Computed values

rev-vdW-DF2 predicts that SiCl4 adsorbate on CoSi2(111) (Si termination) precovered with diisopropyl-diazabutadiene at 0.7 nm⁻² (1.49 nm² cell, iPr-dad: 1,4-diisopropyl-1,4-diazabutadiene) has a Cl-Si bond length within the adsorbate of 2.04 Å.